Computed values

Formula & Symmetry & Method & Remark & Result \\
\hline
Y4Hf3ZrPb4 & C2/m & DFT-PBEsol & - & D(E) averaged from about 0.4 eV below to about 0.4 eV above E_F 1.121 states/eV per atom; G_VRH 34.26 GPa; modulus of elasticity (Hill average) 89.42 GPa; Poisson's ratio ν_H in the Hill approximation 0.305; longitudinal wave velocity of the polycrystalline aggregate 3.526 km/s; aggregate shear-wave velocity V_S 1.867 km/s \\
La2LiC3O9F & P-6m2 & DFT-r2SCAN & without LO-TO splitting & highest optical phonon frequency at Γ 1475 1/cm \\
IST (In3SbTe2) & Immm & rev-vdW-DF2 & - & V/N 30.3 Å³/atom \\
Sc3SiSe2 & Immm & mBEEF & - & D(E) averaged from about 0.4 eV below to about 0.4 eV above E_F 0.354 states/eV per atom \\